When Mo interstitial in a-HfSiO₄ (total cell charge +4, mean over cells of the lowest-energy site) is calculated with DFT (r2SCAN) (remark: a learned potential made the glass), the Bader effective charge of Mo, positive for electron loss is 2.28 e and the net magnetic moment (spin) is 2 μ_B.
When a surface Mo atom (bonded to O and 10 Mo, and to O of the adsorbate; 1.0 Å below the adsorbate-free surface's top heavy atom) beside intact adsorbed CO2 on Mo(110) with half a monolayer of O adsorbed at three-fold hollows in a (2×1) pattern (coverage = 0.89/nm2) is calculated with r2SCAN on r2SCAN+rVV10 geometries, the ground-state q_Bader(Mo) is 0.68 e and the Bader charge of Mo with the core hole (hole charge included) is 0.23 e.
When a Mo atom (bonded to O and 4 Cl, and to O of the surface) of intact adsorbed MoOCl4 on (0001) face of ruthenium with 25% of its hcp hollows filled by oxygen in a 2×2 superstructure (coverage = 0.99/nm2) is calculated with r2SCAN on r2SCAN+rVV10 geometries (remark: at best metastable, as a reacted form is lower), the ground-state q_Bader(Mo) is 2.09 e, the Bader charge of Mo with the core hole (hole charge included) is 1.66 e and the Bader electron gain ΔN of the adsorbate in response to core ionization (overestimates the transferred charge) is 1.14.
When a surface Mo atom (bonded to 2 N; 0.4 Å below the surface's top heavy atom; one of 8 alike) of bare (001)-oriented β-Mo₂N surface is calculated with r2SCAN on r2SCAN+rVV10 geometries, the ground-state q_Bader(Mo) is 0.61 e and the Bader charge of Mo with the core hole (hole charge included) is 0.20 e.
We ran DFT (r2SCAN) on the Mo_Rh defect in metallic rhodium (Rh) [#225] and found that its QTAIM atomic charge q(Mo) is 1.09 e, its local magnetic moment on Mo is 0.0 μ_B, its relaxation volume is 1.5 Å³ and its nearest Mo–Rh separation is 2.67 Å.
We ran DFT (r2SCAN) on the v_S–v_S pair in 2H-molybdenum(IV) sulfide [#194] (2H polytype, at the measured lattice, charge 0, atom: Mo with 4 S at 2.39 Å and 2 Mo at 2.85 Å, 2.3 Å from the defect) (remark: the vacancy's electrons may be shared out unevenly) and found that its Mo Bader charge q (ground state) is 0.89 e and its Bader charge difference Δq of Mo (defective minus pristine crystal) is -0.35 e.
When a Mo atom (in ClMoO2; bonded to 2 O and Cl, and to Ge of the surface) of reacted MoO2Cl2 (split into ClMoO2 (on Ge and Si) and Cl (on Si)) on bare Si0.5Ge0.5(100), with buckled dimers (p(2×2)) (coverage 0.82 per nm²) is calculated with r2SCAN on r2SCAN+rVV10 geometries (remark: one random arrangement of the alloy; other products may be lower), the ground-state q_Bader(Mo) is 1.82 e.
When a single Mo atom on free-standing 1L 1H-MoS₂ with one S vacancy in the upper face at ε = +6% (biaxial tension) (adsorption geometry, approach from the underside) is calculated with r2SCAN+rVV10, the Bader effective charge of Mo, positive for electron loss is 0.69 e, the Hirshfeld magnetic moment of Mo is 0.14 μ_B, the net magnetic moment (spin) is 0 μ_B, the minimum Mo–S separation is 2.37 Å and the minimum Mo-Mo distance is 2.46 Å.
When single Mo atom on freestanding GaSe monolayer with one Se vacancy in the top Se layer (adsorption geometry, approach from the underside) is calculated with r2SCAN+rVV10, the Bader effective charge of Mo, positive for electron loss is 0.70 e, the Hirshfeld magnetic moment of Mo is 4.33 μ_B, the net magnetic moment (spin) is 6 μ_B, the minimum Mo–Se separation is 2.70 Å and the minimum Mo–Ga separation is 2.95 Å.
When Mo interstitial in a-AlN (total cell charge +4, mean over cells of the lowest-energy site) is calculated with DFT (r2SCAN) (remark: a learned potential made the glass), the Bader effective charge of Mo, positive for electron loss is 1.68 e and the net magnetic moment (spin) is 0.7 μ_B.
When the Mo_Ru defect in ruthenium monoaluminide (RuAl) [#221] is calculated with DFT (r2SCAN), the QTAIM atomic charge q(Mo) is -0.12 e, the local magnetic moment on Mo is 0.0 μ_B, the relaxation volume is 4.8 Å³, the nearest Mo–Ru separation is 2.62 Å and the nearest Mo–Al separation is 2.65 Å.
When a Mo atom (in ClMoO2; bonded to 2 O and Cl, and to 2 O of the surface) of the adsorbed product of the step MoO2Cl2 → MoO2Cl* + Cl* on clean m-ZrO₂(1̄11) (coverage = 0.75/nm2) is calculated with r2SCAN on r2SCAN+rVV10 geometries (remark: the product may have lower forms; less sure, as electrons probably drifted into a level that the hole pulls down), the Bader charge of Mo with the core hole (hole charge included) is 2.26 e and the Bader electron gain ΔN of the adsorbate in response to core ionization (overestimates the transferred charge) is 0.62.
We ran r2SCAN on r2SCAN+rVV10 geometries on a Mo atom (in Cl4MoO; bonded to O and 4 Cl, and to O of the surface) of reacted MoOCl4 (split into Cl3MoO (on O) and Cl (on Hf)) on amorphous HfO₂ bearing 6.7 OH groups per square nanometer (coverage = 0.84/nm2) (remark: one small patch, and a learned potential made the glass; other products may be lower; less sure, as electrons probably drifted into a level that the hole pulls down) and found that its Bader charge of Mo with the core hole (hole charge included) is 2.13 e and its Bader electron gain ΔN of the adsorbate in response to core ionization (overestimates the transferred charge) is 0.45.
When Mo on W's site at the top of the slip by 1/2[11-1] on (112) in wolfram (W) [#229] is calculated with DFT (r2SCAN), the Q_Bader(Mo), site nearest the fault plane is 0.11 e, the distance between molybdenum and its closest atom, for Mo on the site nearest the fault plane is 2.711 Å, the Bader charge of Mo far from the fault is 0.16 e, the distance between Mo and its closest neighboring atom, far from the fault is 2.742 Å and the V_rel (far from the fault) is -0.2 Å³.
When amorphous silicon oxycarbide with 9% C and without H, containing one interstitial Mo atom (q = +1 e, averaged over the simulation cells) is calculated with DFT (r2SCAN) (remark: the glass is a bond-switching model), the Bader charge of Mo in the initial-state minimum before the hop is 1.38 e, the M_tot at the migration IS is 3 μ_B, the nearest-neighbor distance of Mo in the initial state of migration is 1.96 Å and the strain energy of the amorphous host at the initial state of the hop is 4.40 eV.
When a Mo atom (in a molecule with no bond to the surface; bonded to 4 N) of intact adsorbed Mo(NMe2)4 on amorphous SiO₂ bearing 4.1 OH groups per square nanometer (coverage = 0.69/nm2) is calculated with r2SCAN on r2SCAN+rVV10 geometries (remark: one small patch, and a learned potential made the glass; the surface is metastable, as it has a lower form; at best metastable, as a reacted form is lower), the ground-state q_Bader(Mo) is 1.80 e, the Bader charge of Mo with the core hole (hole charge included) is 1.59 e and the Bader electron gain ΔN of the adsorbate in response to core ionization (overestimates the transferred charge) is 0.08.